First-principles data

- KLiTa2O6 (Fm-3m): r2SCAN+D3(BJ) effective mass of electrons 0.42 mₑ
- BeTe2Zn (P-4m2, #115), uniaxial strain ∥ [110]: -1.6%: HSE computed minimum direct band gap 2.797 eV